Simulation summary

trigonal Na$_{2}$Sn(PO$_{4}$)$_{2}$ (space group P$\bar{3}$); r2SCAN; density 3.40 g/cm³; energy above competing phases -6 meV/atom; cohesive energy 5.00 eV/atom
tetragonal MgNi$_{4}$P$_{2}$ (space group P4$_{2}$/mnm); r2SCAN; volume 12.0 Å³/atom
cubic Dy$_{5}$Lu$_{3}$Os$_{2}$Al$_{2}$ (space group F$\bar{4}$3m); r2SCAN; density 9.96 g/cm³; states at Fermi level 0.63 per eV per atom
reidite (ZrSiO4) (space group I41/a); r2SCAN; density 5.15 g/cm³; energy above competing phases 69 meV/atom; cohesive energy 6.97 eV/atom [measured: density 5.16 g/cm³ (reidite, scheelite type)]
orthorhombic SrCu$_{6}$In$_{6}$ (space group Immm); r2SCAN; volume 18.0 Å³/atom
orthorhombic Ho$_{3}$Er$_{3}$Ta$_{4}$B$_{20}$ (space group Cmmm); r²SCAN+rVV10; shear modulus 223 GPa; Young's modulus 506 GPa
monoclinic Zn$_{2}$BeS$_{3}$ (space group Cc), P$_{\mathrm{S}}$ defect; r²SCAN+rVV10, against HSE06's band edges; defect's deepest level, from the nearer band edge 1.22 eV; defect's acceptor level, above the valence-band top 1.22 eV; defect's classical barrier to capture 4.72 eV; peak energy of the acceptor's emission 2.60 eV
cubic NbMnCo$_{2}$ (space group Fm$\bar{3}$m); r2SCAN; volume 13.3 Å³/atom